Calculated properties

With HSE, we obtain for a Zn atom (bonded to 4 O at 1.94 to 2.00 Å; 4.1 Å from the defect's centre; 3.1 Å into the amorphous InGaZnO4 from the interface) at a Ga vacancy with added H (charge -2; 2.9 Å into the amorphous InGaZnO4 from the interface) in a stack of a-SiO₂ on a-InGaZnO₄ (remark: one small model of the interface; includes a wider rearrangement of the stack) a ground-state intrinsic atomic orbital (IAO) charge on the zinc atom of 1.52 e.